ωB97M-V//r2SCAN+rVV10 gives acetylacetone (enol) adsorbed on bare hexagonal La2O3(0001) (non-dissociative adsorption, θ = 0.83 nm⁻²) (remark: at best metastable, as a reacted form is lower in r2SCAN+rVV10) an adsorption energy (negative if bound) of -1.65 eV.
HSE06-D3//r2SCAN+rVV10 predicts that Si(nPr)(OMe)3 adsorbed on bare α-MoO3(010) (coverage 0.77 per nm², reacted: split into SiC3H9O3 (on Mo and O) and C3H7O (with O from the surface, unbound), 1 Si-C bond opened) (remark: not checked against measurements; other products may be lower) has a reactive adsorption energy from the gas (negative if exothermic) of -1.43 eV.
PBEsol predicts that monoclinic Hf0.5Zr0.5O2 (P21/c) with 6.25% of its metal sites occupied by Si and 1.56% of its O sites empty, the vacancies being uncompensated (σ = 0, single SQS configuration, Hf15Zr15Si2O63) (remark: not checked against measurements) has a shortest edge of the pseudocubic cell of 5.111 Å, a middle edge of the pseudocubic cell of 5.114 Å and a longest edge of the pseudocubic cell of 5.322 Å.
B2GP-PLYP-D3(BJ)//ωB97X-D3(BJ) predicts that the gas-phase dissociation Hdmae → (CH3)2NCH2CH2 + OH (parent molecule: 2-dimethylaminoethanol) (remark: not checked against measurements) has a bond dissociation energy at 0 K of 3.97 eV.
r2SCAN+rVV10 gives the etch step (*O)4Si + H2O(g) → (*O)3Si(OH) + *OH (H2O breaking the Si-O back bond) on bare α-quartz SiO2(0001), closed by siloxane bridges (computational cell spanning 1.44 nm² in the surface plane) a zero-point correction to the activation barrier (from the adsorbed state) of 0.02 eV, a zero-point correction to the transition-state energy (relative to the separated reactants) of 0.06 eV, a zero-point correction to the adsorption energy before reaction of 0.04 eV and a zero-point correction to the reaction energy (from the separated reactants to the product) of 0.10 eV.
scalar-relativistic r2SCAN gives a single gas-phase pair of neutral Ne and Ba atoms (lab energies for Ne on stationary Ba, classical scattering off the repulsive wall of the lowest electronic state found) (remark: not checked against measurements; the basis may hold a barely bound electron too tightly) a nuclear stopping cross section (at 3441 eV) of 383 eV Å².
HSE06-D3(BJ)//r2SCAN+rVV10 predicts that the reaction [C6H5S]* + MoCl5 → Cl* + [C6H5S]MoCl4 at a full inhibitor layer of benzenethiol (bound by PhSH + OH* → C6H5S* + H2O; 2.7 per nm²), less one molecule per cell, on amorphous Al2O3 with 7.2 OH per nm² (1.11 nm² cell) (remark: not checked against measurements; an unconfirmed saddle; one patch of a glass that a learned potential made; the slab has a lower form) has a transition-state energy (relative to the separated reactants) of -1.15 eV and an activation barrier (from the adsorbed state) of 0.71 eV.
transition-state theory on CCSD(T)//PBE0-D3(BJ) predicts that the gas-phase reaction BCl2(NHiPr) → BCl2(NH2) + propene (remark: not checked against measurements) has a log10 of the high-pressure rate constant in s⁻¹ (200 °C) of -23.0, a log10 of the high-pressure rate constant in s⁻¹ (300 °C) of -16.5 and a log10 of the high-pressure rate constant in s⁻¹ (400 °C) of -12.0.
r2SCAN-D4//PBE0-D3(BJ) predicts that the gas-phase reaction GeCl3(OH) → GeCl2(OH) + Cl has a bond dissociation enthalpy at 298 K of 368.4 kJ/mol.
HISS gives a substitutional fluorine impurity (F_O) in an amorphous oxide of In and Zn in the atomic ratio 1:3 (former O site (originally 3 × In at 2.08/2.11/2.35 Å, 1 × Zn at 2.15 Å)) (remark: a learned potential made the glass; not checked against measurements; one site in one model) a reaction energy of filling the O vacancy (negative if favourable) (from ½F2, charge 0 when empty and +1 when filled, Fermi level at the conduction band minimum) of -4.14 eV and a reaction energy of filling the O vacancy (negative if favourable) (from ½F2, charge +2 when empty and +1 when filled, Fermi level at the conduction band minimum) of -4.24 eV.
r2SCAN gives AlN (wurtzite), Zn content 8.33% and Hf content 8.33% of cation sites (stress-free, one Al40Zn4Hf4N48 SQS, most favourable unconstrained ferroelectric reversal path identified in a cell of 48 f.u.) (remark: not checked against measurements) a switching barrier of 80.4 meV per formula unit.
scalar-relativistic CCSD(T) predicts that a single gas-phase pair of neutral N and Ta atoms (lowest state found, referenced to the free atoms) (remark: not checked against measurements) has an interaction energy (0.5 Å apart) of 760.4 eV and an interaction energy (0.6 Å apart) of 418.7 eV.
r2SCAN-D4/SMD//B3LYP-D4 with 12 explicit outer waters predicts that the aqueous equilibrium [TiOCl2(OH)2(H2O)]²⁻ + Cl⁻ + H⁺ ⇌ [TiOCl3(OH)]²⁻ + 2 H2O (remark: not checked against measurements, and ωB97M-V/SMD's mean absolute error on binding constants is 1.8 log units; a species often fell apart among outer waters) has a log10 of the equilibrium constant at 25 °C of -2.1.
HSE06 gives the Zn vacancy (V_{Zn}) in wurtzite ZnO (lowest formation energy configuration for each q) (remark: not checked against measurements) a lowest principal value of the elastic dipole (positive if it expands the crystal) (charge -2, Fermi level at the valence band top) of 1.8 eV, a middle principal value of the elastic dipole (positive if it expands the crystal) (charge -2, Fermi level at the valence band top) of 2.1 eV and a highest principal value of the elastic dipole (positive if it expands the crystal) (charge -2, Fermi level at the valence band top) of 2.1 eV.
PBE0-D3(BJ)//ωB97X-D3(BJ) predicts that the ionizing electron–SiH2(NH2) collision producing SiH2 + NH2⁺ + 2e in the gas phase (remark: not checked against measurements) has a thermochemical threshold energy at 0 K of 14.67 eV.
transition-state theory on rev-vdW-DF2//r2SCAN+rVV10 predicts that the reaction AlMe2(OiPr) → AlMe(OiPr)* + Me* (AlMe2(OiPr) = isopropoxodimethylaluminium) at a full inhibitor layer of acetic acid (bound by AcOH → C2H3O2* + ½ H2; 7.4 per nm²) on bare (110) face of tungsten (cell footprint 1.48 nm², gas pressure set to 10 Pa) (remark: not checked against measurements; from a constrained structure, not a true saddle; the final products' energy is unknown; the inhibitors move aside, over an unknown barrier; with estimated vibrations) has a log10 of the net rate per site in s⁻¹, ignoring competing reactions (150 °C) of -70.5, a log10 of the net rate per site in s⁻¹, ignoring competing reactions (250 °C) of -57.5 and a log10 of the net rate per site in s⁻¹, ignoring competing reactions (350 °C) of -48.7.
optB88-vdW//rev-vdW-DF2 gives CH3CH(CH3)NCCH2 adspecies on the Si termination of NiSi2(111) (remark: the same calculation in rev-vdW-DF2 missed its lab check) an adsorption energy (negative if bound) of -2.24 eV and a formation energy (against CH4(g), NH3(g) and H2(g)) of 3.84 eV.
HSE06 on r2SCAN geometries predicts that an O atom (bonded to 3 In and 1 Ga; 3.32 Å from the defect) at an O vacancy holding one H (charge -1; as H on metal; the missing O was bonded to 2 In and 1 Ga; nearest metals In at 1.4 Å, In at 1.9 Å, Ga at 2.2 Å, In at 3.4 Å and In at 3.4 Å) in amorphous oxide of In and Ga in the atomic ratio 2:1 (remark: such values missed their lab check; a learned potential made the glass; metals trap two of the electrons, and in HSE06 such forms are almost never as stable as charge +1) has a quadrupole coupling C_Q of ¹⁷O of -3.02 MHz.
ωB97X-D3(BJ) predicts that gaseous YOBr⁻ (doublet, anion of: bromooxoyttrium) has a Y-O distance of 1.835 Å, a Y-Br distance of 2.724 Å and a Br-Y-O angle of 118 degrees.
RPBE gives substitutional Zr (Zr_{Co}) in alpha-Co (remark: this method missed its lab check) a lowest principal value of the elastic dipole (positive if it expands the crystal) of 11.5 eV, a middle principal value of the elastic dipole (positive if it expands the crystal) of 11.5 eV and a highest principal value of the elastic dipole (positive if it expands the crystal) of 13.1 eV.
r2SCAN + transition-state theory with a kT/h prefactor predicts that O vacancy near the amorphous ZrO2/amorphous SiO2 interface (1.2 Å into the amorphous ZrO2 from interface 1, total charge 0, reaction: the O vacancy + H2 → 2 H on its cations) (remark: one path at one site in one model; the bonds that change differ from those named; the H2 is bound to the site; may include a change elsewhere in the stack; not checked against measurements) has a log10 of the zero-point-corrected reverse rate per second (at 125 °C) of -7.5 and a log10 of the zero-point-corrected reverse rate per second (at 400 °C) of 1.1.
PBE0-D3(BJ) predicts that the gas-phase reaction Hf(NMe2)3(OiPr) → HfH(NMe2)3 + Me2CO (remark: not checked against measurements) has a reaction enthalpy at 298 K of 218.2 kJ/mol and a reaction entropy at 298 K and 1 bar of 166 J/(mol K).
HISS predicts that an In dopant on a Hf site (In_{Hf}) in monoclinic HfO2 (spin state with total moment 1 μB for defect charge 0 and 0 μB for defect charge -1) (remark: the same atoms are lower as another defect; the host also self-traps holes; such values missed their lab check) has a vertical photoionization energy (hole release from charge 0) of 2.64 eV.
PBE0-D3(BJ)//ωB97X-D3(BJ) predicts that F⁻ production by DEA to gas-phase WSF2 with WSF as the neutral fragment (remark: not checked against measurements) has a thermochemical threshold energy at 0 K of 2.61 eV.
ωB97X-D3(BJ) gives Ga(CH3)3 + SiF2 → Ga(SiF2CH3)(CH3)2 (insertion, gas phase) a reaction entropy at 298 K and 1 bar of -139.6 J/(mol K) and a zero-point contribution to the reaction enthalpy of 9.1 kJ/mol.
rev-vdW-DF2//r2SCAN+rVV10 predicts that ClF3 adsorbed on the clean MgO(100) surface (coverage 0.71 per nm², reacted: split into F2Cl (on Mg) and F (on Mg), 1 Cl-F bond opened) (remark: not checked against measurements; other products may be lower) has a reactive adsorption energy from the gas (negative if exothermic) of -1.65 eV.
r2SCAN on r2SCAN+rVV10 geometries gives an O atom (in OH; bonded to H, and to Si of the surface; donating an H bond to O) of reacted H2O2 (split into 2 × OH (on Si)) on Si(100)-(2×1) with one OH and one H coadsorbed on each dimer in a non-alternating arrangement along the row (at a coverage of 0.85/nm²) (remark: other products may be lower) a Bader charge of O (ground state) of -1.50 e, a Bader charge of O (with the core hole, counting its charge) of -0.87 e and an adsorbate's gain of Bader electrons with the core hole (which overstates the charge transfer) of 0.20.
rev-vdW-DF2 gives the reaction Al(C2H5)2* + TaF5* → Al(C2H5)2F* + TaF4* on Al-terminated Al3Ta(110) a Ta-F distance in the transition state (breaking bond) of 2.49 Å, a Al-F distance in the transition state (forming bond) of 2.49 Å, a magnitude of the transition state's imaginary frequency (rigid slab) of 136 cm-1, a net Bader charge on the adsorbate in the transition state of -2.48 e and a zero-point correction to the forward barrier of -0.01 eV.
r2SCAN predicts that fcc Cu(110) under a thin melt-quenched SiO2 layer (layer of 39 atoms per nm², mean of 2 samples, 108 Å² surface cell) (remark: not checked against measurements; a learned potential made the layer) has a fraction of reflected electrons that keep their in-plane wavevector of 0.65 and a fraction of electrons reflected into another band of 0.00.
r2SCAN+SOC + Boltzmann transport with a constant mean free path gives ullmannite-type PdSbS (structure optimized with r2SCAN) (remark: not checked against measurements) a transverse orbital magnetoresistance Δρ/ρ (averaged over three axes, with field times mean free path at 100 T nm) of 2.1 %, a transverse orbital magnetoresistance Δρ/ρ (averaged over three axes, with field times mean free path at 1000 T nm) of 81 %, a longitudinal orbital magnetoresistance Δρ/ρ (averaged over three axes, with field times mean free path at 100 T nm) of 0.58 % and a longitudinal orbital magnetoresistance Δρ/ρ (averaged over three axes, with field times mean free path at 1000 T nm) of 12 %.
r2SCAN+rVV10 with HSE06 band edges predicts that a B dopant on a Bi site (B_{Bi}) in rhombohedral Bi2Te3 (dopant-favourable growth limit, (Δμ_B, Δμ_Bi) = (0, -0.67) eV with respect to the elements) (remark: not checked against measurements) has a formation energy with Fermi level at valence band top (charge 0) of 1.67 eV and a formation energy with Fermi level in mid gap of 1.67 eV.
DD-PBE0 gives a substitutional chlorine impurity (Cl_O) in an amorphous oxide of In and Zn in the atomic ratio 1:2 (O site, originally CN = 4 with r(O–Zn) = 1.95, 2.03 Å and r(O–In) = 2.12, 2.51 Å, E_C − E_F = 0, w.r.t. ½Cl2 and ½O2) (remark: a learned potential made the glass; not checked against measurements; one site in one model; includes a lasting rearrangement of the glass) a formation energy (charge -1) of 2.18 eV.